First-principles data

1. LuPaO4 (space group P4/mmm, tetragonal): HSE06 calculated direct gap Eg^dir 4.25 eV, mass density 10.44 g/cm^3
2. Ca3Mg3Te2O12 (space group Ia-3d): HSE06 calculated direct gap Eg^dir 5.07 eV
3. K2(NO2)(NO3) (space group Pmn2_1, orthorhombic): HSE06 calculated direct gap Eg^dir 4.41 eV
4. KAgZnSiO4 (space group Pc, monoclinic): HSE06 calculated direct gap Eg^dir 3.76 eV, calculated SOC-corrected band gap 3.25 eV, mass density 4.58 g/cm^3, energy above the lowest-energy combination of other phases 31 meV/atom
5. Zr12SnTa2W2O36 (space group C2): HSE06 calculated direct gap Eg^dir 3.00 eV
6. YCu2O4 (space group C2/c, monoclinic): r²SCAN+U calculated direct gap Eg^dir 0.83 eV
7. Tl2BaO2 (space group R-3m, rhombohedral): HSE06 calculated direct gap Eg^dir 2.58 eV
8. CuGaSiTe4 (space group I-4, tetragonal): HSE06 calculated direct gap Eg^dir 2.00 eV
9. TlAsO3 (space group R-3, rhombohedral): HSE06 calculated direct gap Eg^dir 3.39 eV
10. Li7Ru6O18 (space group C2/m, monoclinic): HSE06 calculated direct gap Eg^dir 1.81 eV
11. Gd2LuYSi2O10 (space group P-1, triclinic): HSE06 calculated direct gap Eg^dir 6.59 eV
12. Mg8In11Sn8As27 (space group I-4m2): r²SCAN+rVV10 calculated direct gap Eg^dir 0.08 eV